Calculated properties

We ran r2SCAN meta-GGA on Zr5ZnSb3 [P63/mcm] and found that its Zr 4d projected DOS at the Fermi level (states/eV per Zr atom) is 0.63, its Zn 3d projected DOS at the Fermi level (states/eV per Zn atom) is 0.015, its Sb 5s projected DOS at the Fermi level (states/eV per Sb atom) is 0.010 and its Sb 5p projected DOS at the Fermi level (states/eV per Sb atom) is 0.074.